Computed values

At the LDA on r²SCAN+rVV10 geometries level, free-standing TiO2 in the rutile structure (P42/mnm, (110) slab, thickness = 6 cation layers) (2×1 cell, bare, doped with 1 Zr for Ti per 38 Å² cell, dopants in the second cation layer) (remark: the same calculation in r2SCAN+rVV10 missed its lab check) shows a segregation energy from the film's middle (negative if favorable) of -0.027 eV per Zr.